crystal; space group; case; method; average binding energy per Na atom in the voids [eV]; V_avg for Na intercalation [V]; volumetric strain ΔV/V0 due to filling with Na [%]
Sr3Tc4O12; Im-3m, no. 229; element: Na; DFT-r2SCAN; 2.95; 2.95; 1.3